First-principles data

Within DFT (r2SCAN), Cs2KBO3 (C2) is found to have a calculated bandgap energy of 3.11 eV. AgBr6Hg2Li (R-3, rhombohedral) was studied in hybrid DFT (HSE06), where its calculated bandgap energy equals 2.46 eV.